Computed values

Task: estimate the DFT-HSE06 result for pyrochlore-type Zr₂La₂O₇ (+4.5% uniaxial strain parallel to [001]).
Answer: calculated min. direct gap 5.442 eV